First-principles data

We ran DFT (r2SCAN) on Li4YMg12Al12 (I-43m) and found that its crystal density is 2.15 g/cm³, its ΔE vs. competing phases is 2 meV/atom, its cohesive energy of the solid is 2.68 eV atom⁻¹ and its density of states at the Fermi level is 0.32 per eV per atom.